First-principles data

PBE0-D3(BJ)//ωB97X-D3(BJ) run on vapor-phase ligand metathesis of SnCl2 with SiH(CH3)3 giving SnHCl and SiCl(CH3)3 (remark: not checked against measurements) finished: activation enthalpy at 298 K (from separated reactants, singlet path) = 49.9 kJ/mol
r²SCAN-D4//ωB97X-D3(BJ) run on gas-phase ligand exchange MoHCp(CO)3 + AlCl3 → MoCpCl(CO)3 + AlHCl2 (remark: not checked against measurements; the saddle lies below the separated products) finished: activation enthalpy at 298 K (from separated reactants, singlet path) = 72.8 kJ/mol
r²SCAN-D4//ωB97X-D3(BJ) run on homogeneous gas-phase silylation step Sn(CH3)4 + Si2H6 → Sn(SiH3)(CH3)3 + SiH3CH3 (remark: not checked against measurements) finished: activation enthalpy at 298 K (from separated reactants, singlet path) = 250.8 kJ/mol
PW6B95-D3(BJ)//ωB97X-D3(BJ) run on protolytic elimination of CH3OH from SiH3OCH3 + H2 to form SiH4 in the gas phase (remark: the same calculation in ωB97M-V missed its lab check on activation energies) finished: activation enthalpy at 298 K (from separated reactants, singlet path) = 210.5 kJ/mol
PW6B95-D3(BJ)//ωB97X-D3(BJ) run on protonolysis channel of the gas-phase In(CH3)3 + CH3C(O)OH reaction leading to In(CH3C(O)O)(CH3)2 + CH4 (remark: the same calculation in ωB97M-V missed its lab check on activation energies) finished: activation enthalpy at 298 K (from separated reactants, singlet path) = -24.2 kJ/mol
PBE0-D3(BJ)//ωB97X-D3(BJ) run on gas-phase oxidative addition Cu(hfac) + N2H4 → Cu(hfac)(NH2)2, hfac: hexafluoroacetylacetonate (remark: the same calculation in ωB97M-V missed its lab check on activation energies; spin-contaminated) finished: activation enthalpy at 298 K (from separated reactants, singlet path) = 16.3 kJ/mol
PW6B95-D3(BJ)//ωB97X-D3(BJ) run on gas-phase silylation Ni(CH2CHCH2)Cp + SiHCl3 → Ni(SiCl3)Cp + CH3CHCH2 (remark: not checked against measurements) finished: activation enthalpy at 298 K (from separated reactants, triplet path) = 79.9 kJ/mol
PW6B95-D3(BJ)//ωB97X-D3(BJ) run on protolytic elimination of CH4 from B(CH3)3 + HI to form BI(CH3)2 in the gas phase (remark: the same calculation in ωB97M-V missed its lab check on activation energies) finished: activation enthalpy at 298 K (from separated reactants, singlet path) = 61.3 kJ/mol
r²SCAN-D4//ωB97X-D3(BJ) run on protolytic elimination of HI from Ti(CH3O)2I2 + CH3OH to form Ti(CH3O)3I in the gas phase (remark: the same calculation in ωB97M-V missed its lab check on activation energies; the saddle lies below the separated products) finished: activation enthalpy at 298 K (from separated reactants, singlet path) = -16.5 kJ/mol
r²SCAN-D4//ωB97X-D3(BJ) run on gas-phase protonolysis of MeCpPtMe3 by PH3, giving Pt(CH3)3(PH2) and MeCpH, MeCpH: 1-methylcyclopentadiene (remark: the same calculation in ωB97M-V missed its lab check on activation energies; the saddle lies below the separated products) finished: activation enthalpy at 298 K (from separated reactants, singlet path) = 51.6 kJ/mol
ωB97M-V//ωB97X-D3(BJ) run on gas-phase reaction Mo((CH3)3CN)2(N(CH3)2)2 + SiH3OH → Mo((CH3)3CNH)((CH3)3CN)(N(CH3)2)2(OSiH3), second reactant: a molecular model of a lone silanol, in its smallest model; surface modeled: silica (remark: not checked against measurements) finished: activation enthalpy at 298 K (from separated reactants, singlet path) = 15.8 kJ/mol
PBE0-D3(BJ)//ωB97X-D3(BJ) run on gas-phase protolysis MoHCp(CO)3 + HI → MoHI(CO)3 + CpH (remark: the same calculation in ωB97M-V missed its lab check on activation energies) finished: activation enthalpy at 298 K (from separated reactants, singlet path) = 124.1 kJ/mol
ωB97M-V//ωB97X-D3(BJ) run on gas-phase abstraction Ta((CH3)3CN)(N(CH3)2)3 + CH3 → Ta(CH3C(CH2)(CH3)N)(N(CH3)2)3 + CH4 (remark: this method missed its lab check on activation energies) finished: activation enthalpy at 298 K (from separated reactants, doublet path) = 53.3 kJ/mol
PW6B95-D3(BJ)//ωB97X-D3(BJ) run on the gas-phase ligand exchange W((CH3)3CN)2(N(CH3)2)2 + Si2H6 → WH((CH3)3CN)2(N(CH3)2) + CH3N(CH3)SiH2SiH3 (remark: not checked against measurements) finished: activation enthalpy at 298 K (from separated reactants, singlet path) = 27.4 kJ/mol
ωB97M-V//ωB97X-D3(BJ) run on protolytic elimination of HCl from SiH2Cl2 + PH3 to form PH2SiH2Cl in the gas phase (remark: this method missed its lab check on activation energies) finished: activation enthalpy at 298 K (from separated reactants, singlet path) = 156.6 kJ/mol
CCSD(T)//ωB97X-D3(BJ) run on the gas-phase protolysis Ta(CH3)3Cl2 + HCOOH → Ta(HCOO)(CH3)2Cl2 + CH4 (remark: the same calculation in ωB97M-V missed its lab check on activation energies; its basis overbinds saddles with such heavy atoms, so the barrier is probably too low) finished: activation enthalpy at 298 K (from separated reactants, singlet path) = -0.7 kJ/mol
PBE0-D3(BJ)//ωB97X-D3(BJ) run on protolytic elimination of HBr from Ti(OH)Br3 + H2O to form Ti(OH)2Br2 in the gas phase (remark: the same calculation in ωB97M-V missed its lab check on activation energies) finished: activation enthalpy at 298 K (from separated reactants, singlet path) = 28.7 kJ/mol
ωB97M-V//ωB97X-D3(BJ) run on vapor-phase ligand metathesis of GeH2Cl2 with BH3 giving GeH3Cl and BH2Cl (remark: not checked against measurements) finished: activation enthalpy at 298 K (from separated reactants, singlet path) = 34.6 kJ/mol
r²SCAN-D4//ωB97X-D3(BJ) run on gas-phase ligand exchange MoOF4 + CH3CH(CH3)OH → MoO(CH3CH(CH3)O)F3 + HF (remark: the same calculation in ωB97M-V missed its lab check on activation energies) finished: activation enthalpy at 298 K (from separated reactants, singlet path) = -9.9 kJ/mol
r²SCAN-D4//ωB97X-D3(BJ) run on vapor-phase ligand metathesis of SnCl4 with GeH4 giving SnHCl3 and GeH3Cl (remark: not checked against measurements) finished: activation enthalpy at 298 K (from separated reactants, singlet path) = 130.4 kJ/mol
ωB97M-V//ωB97X-D3(BJ) run on gas-phase reaction Rh(hfac)(CO)2 + CH3CH2I → Rh(C2H5)(hfac)I(CO)2, hfac: hexafluoroacetylacetonate (remark: this method missed its lab check on activation energies; backside and radical paths weren't searched) finished: activation enthalpy at 298 K (from separated reactants, singlet path) = 136.8 kJ/mol
PW6B95-D3(BJ)//ωB97X-D3(BJ) run on vapor-phase ligand metathesis of SiF4 with BBr3 giving SiBrF3 and BBr2F (remark: not checked against measurements) finished: activation enthalpy at 298 K (from separated reactants, singlet path) = 109.6 kJ/mol
ωB97M-V//ωB97X-D3(BJ) run on gas-phase protolysis Ti(N(CH3)2)4 + (CH3)3CNH2 → Ti((CH3)3CNH)(N(CH3)2)3 + HN(CH3)2 (remark: this method missed its lab check on activation energies) finished: activation enthalpy at 298 K (from separated reactants, singlet path) = 46.9 kJ/mol
r²SCAN-D4//ωB97X-D3(BJ) run on protolytic elimination of H2 from SiHFI2 + HF to form SiF2I2 in the gas phase (remark: the same calculation in ωB97M-V missed its lab check on activation energies) finished: activation enthalpy at 298 K (from separated reactants, singlet path) = 112.0 kJ/mol
r²SCAN-D4//ωB97X-D3(BJ) run on gas-phase reaction Mo(MeCp)(CO)(NO) + Si(NH2)(OSiH3)3 → MoH(NHSi(OSiH3)3)(MeCp)(CO)(NO), second reactant: a molecular model of an amino group on oxide; surface modeled: silicon oxynitride (remark: not checked against measurements) finished: activation enthalpy at 298 K (from separated reactants, singlet path) = -38.8 kJ/mol
r²SCAN-D4//ωB97X-D3(BJ) run on protonolysis channel of the gas-phase Ti(CH3)Cl3 + HN(CH3)2 reaction leading to Ti(N(CH3)2)(CH3)Cl2 + HCl (remark: the same calculation in ωB97M-V missed its lab check on activation energies; the saddle lies below the separated products) finished: activation enthalpy at 298 K (from separated reactants, singlet path) = 37.7 kJ/mol
r²SCAN-D4//ωB97X-D3(BJ) run on protolytic elimination of HF from Ti(OH)2F2 + H2O to form Ti(OH)3F in the gas phase (remark: the same calculation in ωB97M-V missed its lab check on activation energies; the saddle lies below the separated products) finished: activation enthalpy at 298 K (from separated reactants, singlet path) = 17.8 kJ/mol
r²SCAN-D4//ωB97X-D3(BJ) run on the gas-phase protolysis MoHCl3 + H2 → MoH2Cl2 + HCl (remark: the same calculation in ωB97M-V missed its lab check on activation energies; the saddle lies below the separated products) finished: activation enthalpy at 298 K (from separated reactants, triplet path) = 119.2 kJ/mol
r²SCAN-D4//ωB97X-D3(BJ) run on protolytic elimination of HF from RhF6 + CH3OH to form Rh(CH3O)F5 in the gas phase (remark: the same calculation in ωB97M-V missed its lab check on activation energies; spin-contaminated; part of the path wasn't followed, so the barrier may be higher) finished: activation enthalpy at 298 K (from separated reactants, doublet path) = 101.5 kJ/mol
PW6B95-D3(BJ)//ωB97X-D3(BJ) run on the gas-phase protolysis Pt(CH2CHCH2)2 + HBr → Pt(CH2CHCH2)Br + CH3CHCH2 (remark: the same calculation in ωB97M-V missed its lab check on activation energies) finished: activation enthalpy at 298 K (from separated reactants, singlet path) = 53.7 kJ/mol
PW6B95-D3(BJ)//ωB97X-D3(BJ) run on protolytic elimination of HF from Ru(OH)F4 + H2O to form Ru(OH)2F3 in the gas phase (remark: the same calculation in ωB97M-V missed its lab check on activation energies; the saddle lies below the separated products) finished: activation enthalpy at 298 K (from separated reactants, quartet path) = -48.2 kJ/mol
PW6B95-D3(BJ)//ωB97X-D3(BJ) run on protolytic elimination of HCl from SiCl(CH3)3 + HBr to form SiBr(CH3)3 in the gas phase (remark: the same calculation in ωB97M-V missed its lab check on activation energies) finished: activation enthalpy at 298 K (from separated reactants, singlet path) = 139.1 kJ/mol